DFT results

1. TlTiOSe in No. 25: GGA-PBEsol density 6.505 g/cm³, mean distance to the nearest neighbour 2.311 Å, lattice constant a 3.360 Å, lattice constant b 3.374 Å, lattice constant c 7.818 Å
2. ordered Sc0.5In0.5N in No. 166, -3% uniaxial strain parallel to [0001]: GGA-PBEsol lattice constant a 3.270 Å, lattice constant c 15.08 Å, density 6.696 g/cm³, mean distance to the nearest neighbour 2.250 Å, shortest distance from Sc to its first shell of neighbours 2.231 Å, longest distance from Sc to its first shell of neighbours 2.231 Å
3. ordered Mg0.5Zn0.5O in No. 115, ε_biax = +1.2% in the (001) plane: MACE-MPA-0 (machine-learned potential) energy relative to the unstrained cell 1.007 meV/atom, mean in-plane stress, positive in tension 1.077 GPa
4. GeBi4Te7 in No. 164: rev-vdW-DF2 volume 33.3 Å³ per atom
5. HfZrO3Se in No. 25: GGA-PBE (remark: doubtful: it relaxed to a cell whose proportions differ from the given one's by over 8%) energy of formation -2.74 eV per atom
6. CdZnSeTe in P3m1, -3% uniaxial strain along [1-100]: GGA-PBE computed smallest direct gap 0.555 eV
7. Hf4CoIr3Sb4 in No. 215: MACE-MPA-0 (machine-learned potential) volume 20.5 Å³ per atom
8. WMoS2Se2 in Pm, +1% biaxial strain in the (001) plane: PBE+D3(BJ) volume 18.9 Å³ per atom